First-principles data

Crystal  Symmetry  System  Method  Remark  Ionization energy [eV]
Al2CO  I-42d  (110) slab, film thickness 4.7 Å  HSEsol  -  5.3
InGa4As5  Cm  (010) surface, 6.1 Å film  BEEF-vdW  -  5.2
Pb3CdS2Se2  R-3m  (11-20) surface, 4.2 Å film  HSE06  -  5.4
CsPbTlBr6  P312  (11-20) slab, film thickness 15.1 Å  PBEsol  -  6.6
1T-HfS2  -  isolated sheet, 1 monolayer  LDA  -  6.5
Sb2Te3  P-3m1  isolated sheet, 1 monolayer  HISS  -  5.4
HfPtSe2Te2  Cm  isolated sheet, 1 monolayer  r²SCAN+D3(BJ)-ATM  doubtful  5.1
plumboselite (Pb3SeO5)  Cmc21  isolated sheet, 2L  r²SCAN+rVV10  -  5.6